First-principles data

Mo6AlSi (space group Pm-3, cubic)
functional: r2SCAN
net moment: 0.00 μB/atom

CuGa2O4 (copper(II) gallate) (space group P21/m, monoclinic)
functional: r²SCAN+U+rVV10
shear modulus: 69 GPa
Young's modulus: 182 GPa

Hf16AgC12S8 (space group P-3m1, trigonal)
functional: r2SCAN
density: 9.73 g/cm³
energy above competing phases: 60 meV/atom
cohesive energy: 7.17 eV/atom
states at Fermi level: 0.13 per eV per atom

Ag2Ta4O11 (space group R-3c, rhombohedral), neutral vacant oxygen site
functional: HSE06
change of the net moment by a vacancy: 0.00 μB

CsNaZnGeP4 (space group I-4, tetragonal)
functional: r²SCAN+rVV10
density: 3.34 g/cm³
energy above competing phases: 85 meV/atom
cohesive energy: 3.10 eV/atom

CsGdNi4Si4 (space group P4/mmm, tetragonal)
functional: r2SCAN
energy of formation: -0.47 eV/atom

Li2PbCd13Se16 (space group I-42m)
functional: r²SCAN+rVV10
bulk modulus: 45 GPa

NiPdSi (space group P4/nmm, tetragonal), neutral vacant nickel site, Ni-rich growth conditions
functional: r2SCAN
defect formation energy: 1.40 eV

BaCaN (space group F-43m, cubic)
functional: r²SCAN+rVV10
volume: 27.9 Å³/atom

CaRh2P (space group Cmcm, orthorhombic)
functional: r2SCAN
volume: 17.1 Å³/atom

V8S7 (space group Pm)
functional: r2SCAN
density: 4.35 g/cm³
energy above competing phases: 116 meV/atom
cohesive energy: 4.99 eV/atom

Nb3Si5As (space group C2, monoclinic), (112) surface
functional: r²SCAN+rVV10
surface energy: 2.04 J/m2

Cu(NO3)2 (cupric nitrate) (space group Pbca, orthorhombic)
functional: r²SCAN+U
energy of formation: -0.46 eV/atom
experiment: Cu(NO3)2 (phase not stated): formation enthalpy = -73.4 kcal/mol (298 K)

LaCo2As2 (space group I4/mmm, tetragonal), (001) surface
functional: RPBE
adsorption energy of N by RPBE: 0.15 eV

Pm32PN31 (space group Cm, monoclinic)
functional: r2SCAN
energy of formation: -1.67 eV/atom

Pt2Hf8N7 (space group R-3m, rhombohedral), (0001) surface, slab: large
functional: r2SCAN
adsorption energy of F by r2SCAN: 0.26 eV